Simulation summary

vacancy-ordered double perovskite PdCs2Cl6, lattice parameters set to Cs2PdBr6 values
functional: HSE06@PBE
computed E_g^dir: 2.871 eV

Zn3S2Se [R3]
functional: DFT-PBEsol
computed E_g^dir: 1.731 eV

TiOF2 [P4/mmm], at 3 GPa
functional: DFT-HSE06
computed E_g^dir: 3.855 eV

ZnBeO2 [Pmn2_1], -2% equibiaxial strain in (001)
functional: DFT-PBE
computed E_g^dir: 2.298 eV

ZnPbSeTe [R3m]
functional: WC
computed E_g^dir: 0.837 eV

SnMgO2 [P2_1/m], +2.4% shear deformation between [001] and [010]
functional: r2SCAN+D3(BJ)
computed E_g^dir: 2.608 eV

Cu2O [Pn-3m], +2.25% shear strain between [001] and [110]
functional: DFT-HSE06
computed E_g^dir: 1.935 eV
experimental value: unstrained Cu2O (cuprite, Pn-3m): band gap 2.17 eV

B3 BeS, +1.5% uniaxial deformation along [001]
functional: HSE06@PBE
computed E_g^dir: 6.734 eV